First-principles data

We ran PBE on 3C-SiC and found that its relative energy vs. the R3m polymorph is -0.21 meV atom⁻¹.